First-principles data

Within r²SCAN+rVV10, ZnPaBr6 (C2/m) is found to have a saturation magnetization of 0.047 T.